Calculated properties

Within PET-OMat-S (machine-learned potential), Pt2NiB3 in C2/m is found to have a heat of formation of -0.14 eV per atom. ZrMgN2 in I41/amd ((001) in-plane biaxial strain of -2%) was studied in DFT-r2SCAN, where its unit cell dimension a equals 4.368 Å, its c equals 9.382 Å, its volumetric mass density equals 5.327 g/cm^3, its mean nearest-neighbour (NN) spacing equals 2.187 Å, its d_min(N–first shell) equals 2.187 Å and its first-shell N bond distance (max.) equals 2.458 Å. Within HSE06+BSE, HfZn2O4 in C2/m is found to have a 589 nm refractive index with excitonic contributions included of 2.049. VNIF3 in P-1 was studied in rVV10, where its computed energy gap equals 1.12 eV. CoTiGe in P-62m (-3.6% [11-20] uniaxial strain) was studied in DFT-r2SCAN (remark: without LO-TO splitting), where its maximum zone-center phonon frequency (no LO-TO splitting) equals 330 cm⁻¹. Ga4Te3Se in P3m1 (+1.5% shear, axes [0001] and [11-20]) was studied in rVV10, where its E(ε) − E(0) equals 0.166 meV per atom and its shearing stress equals 0.118 GPa. Within SevenNet-l3i5 (machine-learned potential), Zn2CdBe2S5 in R3m (remark: without LO-TO splitting) is found to have a maximum zone-center phonon frequency (no LO-TO splitting) of 594 cm⁻¹. Within evGW0@PBEsol, CaGeTe2 in Pm is found to have a computed smallest valence-to-conduction band gap at the same k-point of 1.321 eV. Within DFT-r2SCAN, Al2PbSi2O8 in P-3 (remark: without LO-TO splitting) is found to have a maximum zone-center phonon frequency (no LO-TO splitting) of 1169 cm⁻¹. Within DFT-PBEsol, AlKSe2O8 in C2/m is found to have a conduction-band effective mass of 0.61 m_e. ScHfN in P-6m2 was studied in PET-OMat-S (machine-learned potential) (remark: without LO-TO splitting), where its maximum zone-center phonon frequency (no LO-TO splitting) equals 536 cm⁻¹. InGa2AsS3 in Cm was studied in DFT-r2SCAN, where its volume per atom equals 24.0 Å³/atom.